| crystal | space group | case | theory | remark | result | measured |
|---|---|---|---|---|---|---|
| CaIn₂SnO₆ | R3 | at 9 gigapascals | HISS | - | cell volume per atom 12.1 Å³/atom | - |
| low quartz (silica) | - | - | DFT-PBEsol | doubtful: two programs disagree under PBEsol | mean coefficient of linear thermal expansion at room temperature 14.04 ×10⁻⁶ K⁻¹; αc at room temperature 11.36 ×10⁻⁶ K⁻¹ | linear thermal expansion coefficient 14 10⁻⁶/K (quartz, 293 to 473 K), linear thermal expansion coefficient 7.97 10⁻⁶/K (quartz, along c, 273 to 353 K) |
| LaGe₅ | Immm | (100)-plane biaxial strain: +2.25% | DFT (LDA) | - | DOS within ~0.2 eV of EF 0.411 states/eV per atom; strain energy Es 9.065 meV/atom; average in-plane stress (tensile positive) 3.102 GPa | - |
| ordered Mg₀.₄Cd₀.₂Zn₀.₄S | I-4m2 | (001)-plane biaxial strain: +3% | DFT-PBEsol | - | lowest zone-centre optic mode frequency (negative when imaginary) 49.44 1/cm; mean clamped-ion dielectric constant 5.295; zero-frequency electronic refractive index (directional average) 2.301; optical birefringence (extraordinary minus ordinary) -0.061 | - |